DFT results

Crystal & System & Method & Remark & CTL (+2/0) relative to the m-ZrO$_{2}$ VBM [eV] \\
\hline
V_O near the m-ZrO$_{2}$(001)/a-SiO$_{2}$ interface & at a depth of 3.5 Å in amorphous SiO$_{2}$ from interface 2, 2-fold coordinated by Si & HISS & one site in one model; a nearby site is lower; a lower state of another sort isn't counted; includes a wider rearrangement of the stack; the same calculation in HSE06 missed its lab check & 2.69 \\